Computed values

We ran PBEsol on HSE06 geometries on an Ir substitutional in diamond (carbon) (charge 0, spin 1/2, about C3v symmetry, nucleus: C with 4 C at 1.54 to 1.56 Å, 3.08 Å from the atom with the most spin, mean of 3 alike) and found that its isotropic ¹³C hyperfine coupling constant is 8.76 MHz, its b(¹³C) (where A∥ = a + 2b) is 0.56 MHz and its site spin magnetisation (Voronoi-cell integration) is 0.005 electrons.

We ran PBEsol on HSE06 geometries on B on Si's site next to Cl on C's site in 4H-SiC (space group P63mc) (4H polytype, charge +1, spin 1/2, on the hexagonal site of C and the quasi-cubic site of Si, about C1 symmetry, nucleus: C with 4 Si at 1.83 to 1.91 Å, 1.83 Å from the atom with the most spin) and found that its isotropic ¹³C hyperfine coupling constant is 29.5 MHz, its b(¹³C) (where A∥ = a + 2b) is 1.27 MHz and its site spin magnetisation (Voronoi-cell integration) is 0.028 electrons.